DFT results

With PBE+D3(BJ), we obtain for Cd6S3Se2Te in P4/mmm, #123 (6 GPa) a volume of 21 Å^3/atom.
With PBE+D3(BJ), we obtain for the cadmium chloride CdCl2 in R-3m, #166 (+1.5% [1-100] uniaxial strain) a lowest optical-branch frequency at the BZ center (negative for an imaginary mode) of 125.8 cm^-1.
With MACE-MPA-0 (machine-learned potential), we obtain for PbSi3C4 in P3m1, #156 (-0.75% [11-20] uniaxial strain) a volume of 12 Å^3/atom.
With rev-vdW-DF2, we obtain for the zirconium platinum sulfide ZrPtS4 in P2/m, #10 (biaxially strained by +0.75% in the (100) plane) a mh* (harmonic average over directions) of 0.568 m0, a strain-induced change in total energy of 0.897 meV/atom and a mean in-plane stress σ∥ (positive = tensile) of 1.011 GPa.